Calculations on MoO2Cl* dissociation to MoO2* + Cl* at the (321) surface of molybdenum with harmonic transition-state theory on rev-vdW-DF2 (remark: this method missed its lab check on barriers) yield a decadic logarithm of the forward rate coefficient in s⁻¹ at 200 °C of 10.6, a decadic logarithm of the forward rate coefficient in s⁻¹ at 300 °C of 10.9, a decadic logarithm of the forward rate coefficient in s⁻¹ at 400 °C of 11.2 and a log10 of the reverse rate constant in s⁻¹ at 300 °C, per site at unit coverages of 2.9.
Calculations on the reaction Ru(dmbd)(CO)* → Ru(CO)* + dmbd* on Ru(0001) (dmbd: 2,3-dimethylbutadiene) with harmonic transition-state theory on r²SCAN+rVV10//rev-vdW-DF2 (remark: the same calculation in rev-vdW-DF2 missed its lab check on barriers; no saddle, as the path falls straight to the products) yield a decadic logarithm of the forward rate coefficient in s⁻¹ at 200 °C of 5.4, a decadic logarithm of the forward rate coefficient in s⁻¹ at 300 °C of 6.6, a decadic logarithm of the forward rate coefficient in s⁻¹ at 400 °C of 7.5 and a log10 of the reverse rate constant in s⁻¹ at 300 °C, per site at unit coverages of 7.0.
Calculations on *Rh(CH2CHCH2)3 → *Rh(CH2CHCH2)2(CH2CHCH) + *H on NH*-precovered Rh(111), 3.8 NH* nm⁻² (1.57 nm² cell) with harmonic transition-state theory on optB88-vdW//rev-vdW-DF2 (remark: the same calculation in rev-vdW-DF2 missed its lab check on clean surfaces' barriers; may be too fast, as any rise to the separated fragments isn't counted) yield a decadic logarithm of the forward rate coefficient in s⁻¹ at 200 °C of 4.5, a decadic logarithm of the forward rate coefficient in s⁻¹ at 300 °C of 6.1 and a decadic logarithm of the forward rate coefficient in s⁻¹ at 400 °C of 7.2.
Calculations on the elementary step *H2 → 2 *H on Ir(111) in the presence of 1.2 adsorbed EtCp per nm² (1.61 nm² cell) with harmonic transition-state theory on r²SCAN+rVV10//rev-vdW-DF2 (remark: the same calculation in rev-vdW-DF2 missed its lab check on clean surfaces' barriers; the saddle is mainly another motion than the bond's breaking) yield a decadic logarithm of the forward rate coefficient in s⁻¹ at 200 °C of 11.7, a decadic logarithm of the forward rate coefficient in s⁻¹ at 300 °C of 11.8, a decadic logarithm of the forward rate coefficient in s⁻¹ at 400 °C of 11.9, a log10 of the reverse rate constant in s⁻¹ at 300 °C, per site at unit coverages of 6.3 and a log₁₀ of the reaction probability per gas-surface collision at 300 °C, without blocking by the layer of -0.4.